Calculated properties

Within r²SCAN, monoclinic cesium americium tungsten oxide CsAmW₂O₈ (space group C2/c) is found to have a cesium electric field gradient (Vzz) of 4.39 ×10²¹ V/m², a ηQ(Cs) of 0.56, an abs(CQ) for Cs of 0.364 MHz, a max. NQR freq. (Cs) of 0.076 MHz, a tungsten electric field gradient (Vzz) of 30.6 ×10²¹ V/m² and a ηQ(W) of 0.64.
orthorhombic cesium potassium thallium antimonide Cs₂KTlSb₂ (space group Ibam) was studied in r²SCAN+rVV10, where its cesium electric field gradient (Vzz) equals -6.82 ×10²¹ V/m², its ηQ(Cs) equals 0.25, its abs(CQ) for Cs equals 0.565 MHz, its max. NQR freq. (Cs) equals 0.120 MHz, its potassium electric field gradient (Vzz) equals 2.05 ×10²¹ V/m² and its ηQ(K) equals 0.52.
Within r²SCAN, orthorhombic Ba₅B₃O₉Br (space group C222₁) is found to have a bromine electric field gradient (Vzz) of -2.62 ×10²¹ V/m², a ηQ(Br) of 0.05, an abs(CQ) for Br of 19.6 MHz and a max. NQR freq. (Br) of 9.78 MHz.
Within r²SCAN+rVV10, cubic ytterbium zinc selenide Yb₂ZnSe₄ (space group Fd-3m) is found to have a zinc electric field gradient (Vzz) of -0.02 ×10²¹ V/m², a selenium electric field gradient (Vzz) of 10.3 ×10²¹ V/m² and a ηQ(Se) of 0.05.
Cs2KGdF6 (space group I4/m) was studied in r²SCAN, where its cesium electric field gradient (Vzz) equals -4.62 ×10²¹ V/m², its ηQ(Cs) equals 0.00, its abs(CQ) for Cs equals 0.383 MHz, its max. NQR freq. (Cs) equals 0.082 MHz, its potassium electric field gradient (Vzz) equals 0.146 ×10²¹ V/m² and its ηQ(K) equals 0.00.
monoclinic Ba₈RhCuAu₂ intermetallic (space group P2/m) was studied in r²SCAN, where its rhodium electric field gradient (Vzz) equals -1.15 ×10²¹ V/m², its ηQ(Rh) equals 0.66, its copper electric field gradient (Vzz) equals -1.49 ×10²¹ V/m², its ηQ(Cu) equals 0.97, its abs(CQ) for Cu equals 7.93 MHz and its max. NQR freq. (Cu) equals 4.54 MHz.
monoclinic Ag₂Fr₂SeS (space group P2₁/m) was studied in r²SCAN+rVV10, where its selenium electric field gradient (Vzz) equals -16.6 ×10²¹ V/m², its ηQ(Se) equals 0.68, its sulfur electric field gradient (Vzz) equals -7.96 ×10²¹ V/m², its ηQ(S) equals 0.46, its abs(CQ) for S equals 13.4 MHz and its max. NQR freq. (S) equals 6.91 MHz.
Within r²SCAN, orthorhombic Y₃Cu₂Ga₉ intermetallic (space group Immm) is found to have a copper electric field gradient (Vzz) of -1.10 ×10²¹ V/m², a ηQ(Cu) of 0.32, an abs(CQ) for Cu of 5.85 MHz and a max. NQR freq. (Cu) of 2.98 MHz.
Ta3WRu2 (space group Imma) was studied in r²SCAN, where its tungsten electric field gradient (Vzz) equals 5.24 ×10²¹ V/m² and its ηQ(W) equals 0.27.
Within r²SCAN, TiTa4W (space group C2/m) is found to have a titanium electric field gradient (Vzz) of 0.76 ×10²¹ V/m², a ηQ(Ti) of 0.48, an abs(CQ) for Ti of 4.54 MHz, a max. NQR freq. (Ti) of 0.950 MHz, a tungsten electric field gradient (Vzz) of 9.37 ×10²¹ V/m² and a ηQ(W) of 0.12.
orthorhombic Y₄NiAu₃ intermetallic (space group Pmm2) was studied in r²SCAN, where its nickel electric field gradient (Vzz) equals -2.90 ×10²¹ V/m², its ηQ(Ni) equals 0.40, its abs(CQ) for Ni equals 11.4 MHz and its max. NQR freq. (Ni) equals 5.83 MHz.
Within r²SCAN, trigonal titanium vanadium gallium carbide TiV₃Ga₂C₂ (space group P3m1) is found to have a titanium electric field gradient (Vzz) of 2.53 ×10²¹ V/m², a ηQ(Ti) of 0.00, an abs(CQ) for Ti of 15.1 MHz and a max. NQR freq. (Ti) of 3.24 MHz.
Within r²SCAN+rVV10, C15H9I2N (space group P-1) is found to have a nitrogen electric field gradient (Vzz) of -8.57 ×10²¹ V/m², a ηQ(N) of 0.07, an abs(CQ) for N of 4.24 MHz and a max. NQR freq. (N) of 3.25 MHz.
orthorhombic Ba₂SrAg intermetallic (space group P2₁2₁2₁) was studied in r²SCAN, where its strontium electric field gradient (Vzz) equals -3.18 ×10²¹ V/m², its ηQ(Sr) equals 0.48, its abs(CQ) for Sr equals 23.4 MHz, its max. NQR freq. (Sr) equals 3.83 MHz, its silver electric field gradient (Vzz) equals 3.71 ×10²¹ V/m² and its ηQ(Ag) equals 0.99.
hexagonal ytterbium copper antimonide YbCuSb (space group P6₃/mmc) was studied in r²SCAN, where its copper electric field gradient (Vzz) equals 5.51 ×10²¹ V/m², its ηQ(Cu) equals 0.00, its abs(CQ) for Cu equals 29.3 MHz, its max. NQR freq. (Cu) equals 14.7 MHz, its antimony electric field gradient (Vzz) equals -7.35 ×10²¹ V/m² and its ηQ(Sb) equals 0.00.
trigonal francium lead fluoride Fr₂PbF₆ (space group P-3m1) was studied in r²SCAN, where its francium electric field gradient (Vzz) equals -0.77 ×10²¹ V/m², its ηQ(Fr) equals 0.00, its lead electric field gradient (Vzz) equals 8.01 ×10²¹ V/m², its ηQ(Pb) equals 0.00, its fluorine electric field gradient (Vzz) equals 13.2 ×10²¹ V/m² and its ηQ(F) equals 0.05.